Q: What does r2SCAN give for the (100) surface of PtCu3Be4 in Im-3m?
A: The specific surface energy is 2.0 J/m².

Q: What does r2SCAN give for HfZr4Ge3 in I4/mcm, tetragonal?
A: The bulk modulus is 130 GPa.

Task: estimate the r²SCAN+rVV10 result for NdCoGe in P4/nmm, tetragonal (remark: 4f moments left out).
Answer: maximum on-site magnetic moment 1.47 μB, net magnetization 0.00 T, abs(P(E_F)) 0.00 % and min(E_non-FM) − E_FM -38 meV per magnetic atom

Task: estimate the r²SCAN+rVV10 result for the (101) surface of RbAuCl4 in C2/c.
Answer: specific surface energy 0.2 J/m²